Q: What does DFT (PBE) give for the (001) face of wolframite-type ScTaO4 (t_film = 10.3 Å)?
A: The electron affinity is 3.38 eV.